cubic calcium zirconium ruthenium oxide (Ca2ZrRuO6) [Fm-3m, no. 225]
functional: GGA-PBEsol
energy of formation: -2.5 eV/atom

rhombohedral MoSTe [R3m, no. 160]
functional: LDA
remark: doubtful: it includes the strain energy of another functional's geometry
energy of formation: -0.6 eV/atom

Hf3Sb2S3 [P-62m]
functional: PET-OMAD-S (machine-learned potential)
energy of formation: -1.0 eV/atom

trigonal Al2Mo intermetallic [P-3m1, no. 164]
functional: r²SCAN
remark: doubtful: it includes the strain energy of another functional's geometry
energy of formation: -0.2 eV/atom